We ran ωB97M-V//r2SCAN+rVV10 on the reaction MoOF4 → MoOF3* + F* at a full inhibitor layer of (dimethylamino)trimethylsilane (bound by SiMe3(NMe2) + H* → SiC3H9* + C2H7N; 2.8 per nm²), less one molecule per cell, on a-SiO2 with a surface OH coverage of 4.1 per nm² (lateral cell area: 1.45 nm²) (remark: not checked against measurements; an unconfirmed saddle; one patch of a glass that a learned potential made; the slab has a lower form) and found that its transition-state energy (relative to the separated reactants) is 0.09 eV, its activation barrier (from the adsorbed state) is 0.91 eV and its shift of the transition-state energy by the inhibitor (inhibited less uninhibited surface, each at its best site) is 0.32 eV.